DFT results

When Tl3BrF2 (space group No. 11) is calculated with r2SCAN+rVV10, the elastic constant (C11) is 28.8 GPa, the elastic constant (C12) is 14.9 GPa, the elastic constant (C13) is 12.5 GPa, the elastic constant (C22) is 33.1 GPa, the elastic constant (C23) is 13.7 GPa and the elastic constant (C33) is 27.6 GPa.
We ran r2SCAN+U on FePtPaO6 (space group P-31c) and found that its field gradient Vzz (Fe) is 0.57 ×10²¹ V/m², its field gradient's asymmetry (Fe) is 0.00, its field gradient Vzz (O) is 13.0 ×10²¹ V/m², its field gradient's asymmetry (O) is 0.42, its quadrupole coupling size (O) is 8.05 MHz and its highest NQR line (O) is 2.34 MHz.
We ran r2SCAN on the lanthanum palladium gallium silicide La2Pd4GaSi3 (space group No. 115) and found that its volume is 18.6 Å³ per atom.
When Rh2NbAl (space group P4/mmm) is calculated with r2SCAN, the volume is 14.4 Å³ per atom.
When V5W4Pd (space group P4/mmm) is calculated with r2SCAN, the log moment slope with log volume is 3.83 and the hydrostatic bulk modulus is 234 GPa.
We ran r2SCAN on the calcium ruthenium oxide Ca2Ru3O8 (space group No. 12) and found that its electron density of states mass is 7.6 m_e, its effective density of conduction states at 300 K is 5.3e+20 per cm³, its distance to the next conduction band of its spin is 0.09 eV, its hole mass is 6.7 m_e, its hole density of states mass is 14 m_e and its effective density of valence states at 300 K is 1.4e+21 per cm³.
When the calcium copper gold germanide CaCuAuGe2 (space group No. 119) is calculated with r2SCAN, the elastic constant (C11) is 143 GPa, the elastic constant (C12) is 33.2 GPa, the elastic constant (C13) is 71.1 GPa, the elastic constant (C33) is 154 GPa, the elastic constant (C44) is 27.1 GPa and the elastic constant (C66) is 18.5 GPa.
We ran r2SCAN on TaFe4Ir intermetallic (space group No. 216) and found that its field gradient Vzz (Ta) is 0.00 ×10²¹ V/m², its field gradient Vzz (Fe) is -4.70 ×10²¹ V/m², its field gradient's asymmetry (Fe) is 0.00 and its field gradient Vzz (Ir) is 0.00 ×10²¹ V/m².
When the rubidium plutonium oxide RbPuO3 (space group No. 221) is calculated with r2SCAN+U, the mean Bader basin volume (Rb) is 21.8 Å³, the mean Bader basin volume (Pu) is 14.7 Å³ and the mean Bader basin volume (O) is 14.3 Å³.
We ran r2SCAN+rVV10 on C16H28N2O4 (space group No. 2) and found that its nearest neighbours (H–O) is 1.02 Å, its nearest neighbours (C–H) is 1.08 Å, its nearest neighbours (C–O) is 1.36 Å and its nearest neighbours (C–N) is 1.46 Å.
We ran r2SCAN on Zr3CoC (space group Cmcm) and found that its resistivity times mean free path along worst axis is 35.8 ×10⁻¹⁶ Ω m².
When the sodium magnesium tin selenide Na2MgSn2Se6 (space group No. 12) is calculated with r2SCAN+rVV10, the field gradient Vzz (Na) is -0.30 ×10²¹ V/m², the field gradient's asymmetry (Na) is 0.76, the quadrupole coupling size (Na) is 0.761 MHz, the highest NQR line (Na) is 0.415 MHz, the field gradient Vzz (Mg) is -0.39 ×10²¹ V/m² and the field gradient's asymmetry (Mg) is 0.09.
When Na2IO4H (space group No. 31) is calculated with r2SCAN shifted to the HSE06 gap, the onset of direct absorption at 1 per μm is 5.02 eV, the calculated onset above band gap is 0.00 eV, the onset of direct absorption at 10 per μm is 5.11 eV, the direct absorption at 589 nm is 0.00 per μm and the efficiency of an ideal solar cell 0.5 μm thick by direct absorption is 0.0 %.
When Ba3Ag4Sn8 intermetallic (space group No. 12) is calculated with r2SCAN, the electrons per atom (filled shells, Ba 5p) is 6.0, the band centre from the Fermi level (filled shells, Ba 5p) is -14.19 eV, the electrons per atom (filled shells, Ag 4d) is 9.8, the band centre from the Fermi level (filled shells, Ag 4d) is -5.17 eV, the electrons per atom (filled shells, Sn 5s) is 1.6 and the band centre from the Fermi level (filled shells, Sn 5s) is -7.34 eV.
When La4ThP5 (space group I4/m) is calculated with r2SCAN+rVV10, the permittivity at 633 nm (ε1) is 9.6 and the permittivity at 633 nm (ε2) is 7.9.
We ran r2SCAN on Dy2Au2Sn intermetallic (space group No. 136) and found that its nearest neighbours (Au–Au) is 2.83 Å, its nearest neighbours (Dy–Au) is 2.91 Å and its nearest neighbours (Au–Sn) is 3.09 Å.